Calculated properties

According to DFT (r2SCAN), NiCoSe4 (P2/m) has a largest atomic moment of 1.17 μB, a magnetisation of 0.11 T, a size of the spin polarisation at Fermi level of 98 % and a lead of parallel spins over the best other order of -24 meV per magnetic atom.
According to DFT (r2SCAN), Gd2MoO5 (P4_2/m) has a density of 7.39 g/cm³, an energy above competing phases of 71 meV/atom and a cohesive energy of 6.60 eV/atom.